Simulation summary

Calculations on Ga2Al2SbAs3 (No. 8) with PBE+D3(BJ) yield a harmonic mean of the directional hole effective masses of 0.127 mₑ.
With PBEsol, we obtain for MgGeP2 (No. 33) a harmonic mean of the directional hole effective masses of 0.341 mₑ.